First-principles data

[r²SCAN] La2YS3 (P-3m1, No. 164): resistivity–mean free path product along the worst axis = 13.4 ×10⁻¹⁶ Ω m²
[r²SCAN] V5W5Mo2 (C2/m, No. 12): resistivity–mean free path product along the worst axis = 9.10 ×10⁻¹⁶ Ω m²
[r²SCAN] U3Fe2C5 (I4/mmm): resistivity–mean free path product along the worst axis = 44.0 ×10⁻¹⁶ Ω m², transport spin polarization = 41 %
[r²SCAN] Cu6AuAl2 (P-1, No. 2): resistivity–mean free path product along the worst axis = 9.45 ×10⁻¹⁶ Ω m²
[r²SCAN] TiMoRe (Cmcm, No. 63): resistivity–mean free path product along the worst axis = 18.3 ×10⁻¹⁶ Ω m²
[r²SCAN] Ca3Ni2Ga3 (Cmcm): resistivity–mean free path product along the worst axis = 77.7 ×10⁻¹⁶ Ω m²
[r²SCAN] SrIn6Sn5 (Immm, No. 71): resistivity–mean free path product along the worst axis = 18.5 ×10⁻¹⁶ Ω m²
[r²SCAN] LaAu2Zn (Cmcm, No. 63): resistivity–mean free path product along the worst axis = 15.9 ×10⁻¹⁶ Ω m²